Compound  Symmetry  System  Theory  Remark  ΔE_f [eV]
SrPd6In6  C2/m  neutral In vacancy (site 1 of 3), 26-atom cell, from the pure elements  r2SCAN  -  0.25
indium gallium aluminum antimonide InGa2AlSb4  Amm2  neutral vacant Sb site (next to 1 Al, 2 Ga and 1 In), 32-atom cell, from the pure elements  OFR2  doubtful: it includes the strain energy of another functional's geometry  2.70
Ta2W5Mo intermetallic  Pbam  neutral vacant W site (site 2 of 3), 32-atom cell, from the pure elements  HSE06  doubtful: it includes the strain energy of another functional's geometry  5.52
calcium cobalt oxide Ca5CoO6  C2/m  neutral H in an interstitial position, 36-atom cell, from the pure elements  LDA  doubtful: it includes the strain energy of another functional's geometry  -0.17
chromium hafnium titanium nitride Cr3HfTi2N6  P3m1  neutral vacant N site (site 2 of 6), 48-atom cell, from the pure elements  HSE06  doubtful: it includes the strain energy of another functional's geometry  3.20
Y8Sb3PTe4  R-3m  neutral vacant Sb site, 32-atom cell, from the pure elements  SOGGA  doubtful: it includes the strain energy of another functional's geometry  3.49
Sn2Ge3SeTe4  Cm  neutral Te vacancy (site 1 of 4), 30-atom cell, from the pure elements  r2SCAN  doubtful: it includes the strain energy of another functional's geometry  2.59
TaWSe3Te  P3m1  neutral Te antisite on the W site (next to 6 Se), 36-atom cell, from the pure elements  LDA  doubtful: it includes the strain energy of another functional's geometry  3.27
Ti7Bi intermetallic  I4/mmm  neutral vacant Ti site (next to 4 Bi and 8 Ti), 32-atom cell, Bi-rich  HSE06  doubtful: it includes the strain energy of another functional's geometry  0.64
yttrium zirconium nitride YZr3N4  Cmmm  neutral vacant Zr site (site 1 of 2), 32-atom cell, from the pure elements  PBEsol  doubtful  4.71
GaAl6N3P4  R3m  neutral vacant Al site (site 5 of 6), 42-atom cell, from the pure elements  r2SCAN  -  3.50
Mn3Si  Fm-3m  neutral Si vacancy, 32-atom cell, Mn-rich  r2SCAN  doubtful  2.11